| compound | system | theory | remark | result |
|---|---|---|---|---|
| gaseous Ga(NHMe) | name: (methylamido)gallium | binary-encounter-Bethe (BEB) theory on G0W0 levels//ωB97X-D3(BJ) | not checked against measurements | ⟨σ_ion v⟩ for Maxwellian electrons at kT_e = 2 eV 5.2e-16 m³/s; ⟨σ_ion v⟩ for Maxwellian electrons at kT_e = 3 eV 3.2e-15 m³/s; ⟨σ_ion v⟩ for Maxwellian electrons at kT_e = 5 eV 1.7e-14 m³/s; ⟨σ_ion v⟩ for Maxwellian electrons at kT_e = 10 eV 7.3e-14 m³/s |
| gaseous Ta(OEt)5 | name: pentaethoxotantalum | binary-encounter-Bethe (BEB) theory on Hartree-Fock orbitals with an ωB97M-V threshold | not checked against measurements | ⟨σ_ion v⟩ for Maxwellian electrons at kT_e = 2 eV 5.9e-16 m³/s |
| gaseous SnH3(NCO) | name: trihydrido(isocyanato)tin | binary-encounter-Bethe (BEB) theory on G0W0 levels//ωB97X-D3(BJ) | not checked against measurements | ⟨σ_ion v⟩ for Maxwellian electrons at kT_e = 2 eV 1.6e-16 m³/s; ⟨σ_ion v⟩ for Maxwellian electrons at kT_e = 3 eV 1.5e-15 m³/s; ⟨σ_ion v⟩ for Maxwellian electrons at kT_e = 5 eV 1.1e-14 m³/s; ⟨σ_ion v⟩ for Maxwellian electrons at kT_e = 10 eV 6.4e-14 m³/s |
| gaseous Mg(iPr)2 | name: diisopropylmagnesium | binary-encounter-Bethe (BEB) theory on Hartree-Fock orbitals with an ωB97M-V threshold | not checked against measurements | ⟨σ_ion v⟩ for Maxwellian electrons at kT_e = 2 eV 9.5e-16 m³/s; ⟨σ_ion v⟩ for Maxwellian electrons at kT_e = 3 eV 5.8e-15 m³/s; ⟨σ_ion v⟩ for Maxwellian electrons at kT_e = 5 eV 3.2e-14 m³/s; ⟨σ_ion v⟩ for Maxwellian electrons at kT_e = 10 eV 1.5e-13 m³/s |
| gaseous CuCl(py) | name: chloro(pyridine)copper | binary-encounter-Bethe (BEB) theory on G0W0 levels//ωB97X-D3(BJ) | not checked against measurements | ⟨σ_ion v⟩ for Maxwellian electrons at kT_e = 2 eV 6.2e-16 m³/s; ⟨σ_ion v⟩ for Maxwellian electrons at kT_e = 3 eV 4.3e-15 m³/s; ⟨σ_ion v⟩ for Maxwellian electrons at kT_e = 5 eV 2.5e-14 m³/s; ⟨σ_ion v⟩ for Maxwellian electrons at kT_e = 10 eV 1.3e-13 m³/s |
| gaseous BiCl | name: bismuth monochloride | binary-encounter-Bethe (BEB) theory on G0W0 levels//ωB97X-D3(BJ) | not checked against measurements | ⟨σ_ion v⟩ for Maxwellian electrons at kT_e = 2 eV 6.4e-16 m³/s; ⟨σ_ion v⟩ for Maxwellian electrons at kT_e = 3 eV 4e-15 m³/s; ⟨σ_ion v⟩ for Maxwellian electrons at kT_e = 5 eV 2e-14 m³/s; ⟨σ_ion v⟩ for Maxwellian electrons at kT_e = 10 eV 8.2e-14 m³/s |
| gaseous HfBr | name: hafnium monobromide | binary-encounter-Bethe (BEB) theory on G0W0 levels//ωB97X-D3(BJ) | not checked against measurements | ⟨σ_ion v⟩ for Maxwellian electrons at kT_e = 2 eV 1.8e-15 m³/s; ⟨σ_ion v⟩ for Maxwellian electrons at kT_e = 3 eV 8.5e-15 m³/s; ⟨σ_ion v⟩ for Maxwellian electrons at kT_e = 5 eV 3.5e-14 m³/s; ⟨σ_ion v⟩ for Maxwellian electrons at kT_e = 10 eV 1.2e-13 m³/s |
| gaseous SbO2(OH) | name: hydroxodioxoantimony | binary-encounter-Bethe (BEB) theory on G0W0 levels//ωB97X-D3(BJ) | not checked against measurements | ⟨σ_ion v⟩ for Maxwellian electrons at kT_e = 2 eV 1.2e-16 m³/s; ⟨σ_ion v⟩ for Maxwellian electrons at kT_e = 3 eV 1.2e-15 m³/s; ⟨σ_ion v⟩ for Maxwellian electrons at kT_e = 5 eV 9.3e-15 m³/s; ⟨σ_ion v⟩ for Maxwellian electrons at kT_e = 10 eV 5.4e-14 m³/s |
| gaseous PbOF2 | name: difluorooxolead | binary-encounter-Bethe (BEB) theory on Hartree-Fock orbitals with an ωB97M-V threshold | not checked against measurements; too low, as an outer core shell is left out | ⟨σ_ion v⟩ for Maxwellian electrons at kT_e = 2 eV 8.3e-17 m³/s; ⟨σ_ion v⟩ for Maxwellian electrons at kT_e = 3 eV 8e-16 m³/s; ⟨σ_ion v⟩ for Maxwellian electrons at kT_e = 5 eV 6.1e-15 m³/s; ⟨σ_ion v⟩ for Maxwellian electrons at kT_e = 10 eV 3.7e-14 m³/s |
| gaseous CrI | name: chromium monoiodide | binary-encounter-Bethe (BEB) theory on Hartree-Fock orbitals with an ωB97M-V threshold | not checked against measurements; its ionization threshold is unsure | ⟨σ_ion v⟩ for Maxwellian electrons at kT_e = 2 eV 1.1e-15 m³/s; ⟨σ_ion v⟩ for Maxwellian electrons at kT_e = 3 eV 6.3e-15 m³/s; ⟨σ_ion v⟩ for Maxwellian electrons at kT_e = 5 eV 2.9e-14 m³/s; ⟨σ_ion v⟩ for Maxwellian electrons at kT_e = 10 eV 1.1e-13 m³/s |
| gaseous Ge(NH2)(dmamp) | name: amido(1-dimethylamino-2-methyl-2-propoxo)germanium | binary-encounter-Bethe (BEB) theory on Hartree-Fock orbitals with an ωB97M-V threshold | not checked against measurements | ⟨σ_ion v⟩ for Maxwellian electrons at kT_e = 2 eV 8.9e-16 m³/s; ⟨σ_ion v⟩ for Maxwellian electrons at kT_e = 3 eV 5.6e-15 m³/s; ⟨σ_ion v⟩ for Maxwellian electrons at kT_e = 5 eV 3.3e-14 m³/s; ⟨σ_ion v⟩ for Maxwellian electrons at kT_e = 10 eV 1.7e-13 m³/s |
| gaseous MoS2 | name: molybdenum disulfide | binary-encounter-Bethe (BEB) theory on G0W0 levels//ωB97X-D3(BJ) | not checked against measurements | ⟨σ_ion v⟩ for Maxwellian electrons at kT_e = 2 eV 9e-16 m³/s; ⟨σ_ion v⟩ for Maxwellian electrons at kT_e = 3 eV 5.9e-15 m³/s; ⟨σ_ion v⟩ for Maxwellian electrons at kT_e = 5 eV 3.1e-14 m³/s; ⟨σ_ion v⟩ for Maxwellian electrons at kT_e = 10 eV 1.3e-13 m³/s |
| gaseous Ni(CO)(PH3) | name: carbonyl(phosphine)nickel | binary-encounter-Bethe (BEB) theory on G0W0 levels//ωB97X-D3(BJ) | not checked against measurements | ⟨σ_ion v⟩ for Maxwellian electrons at kT_e = 2 eV 1.2e-15 m³/s; ⟨σ_ion v⟩ for Maxwellian electrons at kT_e = 3 eV 5.6e-15 m³/s; ⟨σ_ion v⟩ for Maxwellian electrons at kT_e = 5 eV 2.5e-14 m³/s; ⟨σ_ion v⟩ for Maxwellian electrons at kT_e = 10 eV 1e-13 m³/s |
| gaseous CF3SF5 | name: trifluoromethylsulfur pentafluoride | binary-encounter-Bethe (BEB) theory on G0W0 levels//ωB97X-D3(BJ) | not checked against measurements | ⟨σ_ion v⟩ for Maxwellian electrons at kT_e = 2 eV 1.8e-17 m³/s; ⟨σ_ion v⟩ for Maxwellian electrons at kT_e = 3 eV 3.6e-16 m³/s; ⟨σ_ion v⟩ for Maxwellian electrons at kT_e = 5 eV 4.9e-15 m³/s; ⟨σ_ion v⟩ for Maxwellian electrons at kT_e = 10 eV 4.5e-14 m³/s |
| gaseous Ni(OAc)2 | name: bis(acetato)nickel | binary-encounter-Bethe (BEB) theory on G0W0 levels//ωB97X-D3(BJ) | not checked against measurements; a ground state's spin is unsure | ⟨σ_ion v⟩ for Maxwellian electrons at kT_e = 2 eV 2.1e-16 m³/s; ⟨σ_ion v⟩ for Maxwellian electrons at kT_e = 3 eV 2.1e-15 m³/s; ⟨σ_ion v⟩ for Maxwellian electrons at kT_e = 5 eV 1.6e-14 m³/s; ⟨σ_ion v⟩ for Maxwellian electrons at kT_e = 10 eV 1e-13 m³/s |
| gaseous Sb(CF3)3 | name: tris(trifluoromethyl)antimony | binary-encounter-Bethe (BEB) theory on G0W0 levels//ωB97X-D3(BJ) | not checked against measurements | ⟨σ_ion v⟩ for Maxwellian electrons at kT_e = 2 eV 1.1e-16 m³/s; ⟨σ_ion v⟩ for Maxwellian electrons at kT_e = 3 eV 1.2e-15 m³/s; ⟨σ_ion v⟩ for Maxwellian electrons at kT_e = 5 eV 1.1e-14 m³/s; ⟨σ_ion v⟩ for Maxwellian electrons at kT_e = 10 eV 8.1e-14 m³/s |